Calculated properties

CaTi2O4 [Cmcm], O migration by the interstitial mechanism, charge: -2, path: the easiest by HSE06 on a learned potential's paths -> E_mig 0.37 eV
GeO2, Vac_O-mediated N_O diffusion, α-quartz, +1 charge state by RPA+ on HSE06's orbitals (remark: r2SCAN's barrier changed by -0.34 eV from the smaller supercell to the larger, so it may not be converged in the cell's size; In r2SCAN a form with the empty site further from the guest, or the host further rearranged, lies up to 1.4 eV below the lowest compact form; The r2SCAN search in 243 sites also met a path whose top is at only about 2.0 eV; this method missed its lab check) -> 3D migration barrier 2.91 eV